r2SCAN predicts that AcEuMg2 (P4/mmm) has a V/N of 34.2 A^3/atom. r2SCAN+rVV10 gives Cl5ITl (C2/c) a formation enthalpy of -0.58 eV/atom. r2SCAN predicts that S5Y6 (C2/m) has a V/N of 22.6 A^3/atom. r2SCAN+rVV10 shifted to the HSE06 gap gives At6Fr2KY (Fm-3m) a long-wavelength limit of the optical refractive index n∞ of 1.97, an ion-clamped dielectric constant of 3.88, an optical constant n at 589 nm of 2.06, an Abbe number Vd of 14, a photon energy at which the direct absorption coefficient reaches 1 μm⁻¹ of 3.78 eV and a calculated excess of the optical onset over the energy gap of 0.24 eV.